Calculated properties

Compound; Space group; Case; Theory; Remark; Result
Al1 N1; P6₃mc; ordered alloy with Sn on 1 of 8 Al sites, wurtzite structure, neutral Al7SnN8 cell of symmetry Cm, in tension along [0001], other stresses relaxed; DFT-r2SCAN; "the cell distorts with no load, and only one orientation of that was followed; on a k-mesh that may miss the band edges"; "computed Eg at a tensile strain of 11.2% (highest filled to lowest empty state, 0 if the impurity supplies carriers) 0.00 eV; computed Eg at a tensile strain of 11.9% (highest filled to lowest empty state, 0 if the impurity supplies carriers) 0.00 eV; computed Eg at a tensile strain of 12.5% (highest filled to lowest empty state, 0 if the impurity supplies carriers) 0.00 eV"
Ga2 O3; R-3c; corundum-type structure, in tension along [10-10], other stresses relaxed; HSE06 on r²SCAN geometries; on a coarse k-mesh that may miss the band edges; band-gap energy at the highest point of the r2SCAN stress–strain curve 3.88 eV
K1 O3 Ta1; Pm-3m; cleavage on the (100) plane, cubic perovskite structure, cut between atomic planes 2.00 Å apart, with K and O outermost on one side and Ta and O on the other; DFT-r2SCAN; on a k-mesh that may miss the band edges; "computed bandgap at a rigid opening displacement of 0.15 Å 2.20 eV; computed bandgap at a rigid opening displacement of 0.3 Å 1.77 eV; computed bandgap at a rigid opening displacement of 0.45 Å 1.36 eV; computed bandgap at a rigid opening displacement of 0.6 Å 0.99 eV; computed bandgap at a rigid opening displacement of 0.8 Å 0.54 eV; computed bandgap at a rigid opening displacement of 1.05 Å 0.12 eV"
Se1 Zn1; F-43m; cleavage on the (111) plane, cut between atomic planes 2.45 Å apart, with Zn outermost on one side and Se on the other; DFT-r2SCAN; "may depend on the slab's thickness; on a k-mesh that may miss the band edges"; computed band gap of the widely separated, unrelaxed cleaved halves 0.00 eV
Si; P6₃/mmc; cleavage on the (0001) plane, hexagonal-diamond structure, cut between atomic planes 2.37 Å apart; DFT-r2SCAN; on a k-mesh that may miss the band edges; "computed bandgap at a rigid opening displacement of 1.4 Å 0.00 eV; computed bandgap at a rigid opening displacement of 1.9 Å 0.28 eV; computed bandgap at a rigid opening displacement of 2.6 Å 0.31 eV; computed bandgap at a rigid opening displacement of 3.6 Å 0.33 eV"
BAs; F-43m; cleavage on the (110) plane, cut between atomic planes 1.69 Å apart, with B and As outermost on both sides; DFT-r2SCAN; on a k-mesh that may miss the band edges; "computed bandgap at a rigid opening displacement of 1.4 Å 0.15 eV; computed bandgap at a rigid opening displacement of 1.9 Å 0.12 eV; computed bandgap at a rigid opening displacement of 2.6 Å 0.10 eV; computed bandgap at a rigid opening displacement of 3.6 Å 0.09 eV"
Ba1 O3 Sn1; Pm-3m; cubic perovskite structure, in tension along [111], other stresses relaxed; DFT-r2SCAN; on a k-mesh that may miss the band edges; "computed band-gap energy at 0% tensile elongation 1.52 eV; computed band-gap energy at 1% tensile elongation 1.43 eV; computed band-gap energy at 2.5% tensile elongation 1.30 eV; computed band-gap energy at 5% tensile elongation 1.03 eV; computed band-gap energy at 7.5% tensile elongation 0.73 eV; computed band-gap energy at 10% tensile elongation 0.41 eV"
InAs; F-43m; under a constant hydrostatic pressure of 4 GPa, in tension along [111], other stresses relaxed, stress and strain counted from the hydrostatic state; DFT-r2SCAN; on a coarse k-mesh that may miss the band edges; band-gap energy at the highest point of the r2SCAN stress–strain curve 0.00 eV
Ga1 Sb1; F-43m; in compression along [111], other stresses relaxed; DFT-r2SCAN; "past the first instability in r2SCAN; on a coarse k-mesh that may miss the band edges"; band-gap energy at the highest point of the r2SCAN stress–strain curve 0.00 eV